[HSE] BaY₃Ru [P6₃/mmc, no. 194], point defect V_Y⁰, calculated in a cell of 30 atoms: mean density of states in a window of roughly ±0.4 eV centred on EF = 0.772 states/eV per atom